First-principles data

ZnTe6O13 (R-3) by r2SCAN → average LO phonon energy 53 meV
WMo$_3$S$_8$ (P-6m2, hexagonal), XPS Mo 3d5/2 signal by HSE06 → core-electron binding energy (CEBE) measured from the VB top 227.65 eV
La$_5$Y$_3$O$_{12}$ (I2$_1$2$_1$2$_1$, orthorhombic) by r2SCAN → ΔE$_{hull}$ 28 meV/atom, atomization energy per atom 7.03 eV per atom, D$_{calc}$ 5.61 g cm⁻³
Ba2(BO3)I (P-3m1) by r2SCAN → temperature derivative of the valence band maximum energy at 300 K without thermal expansion 0.51 meV/K, VBM ZPR (fixed lattice) 251 meV, VB edge energy shift ΔE$_v$ at 300 K excluding lattice expansion 350 meV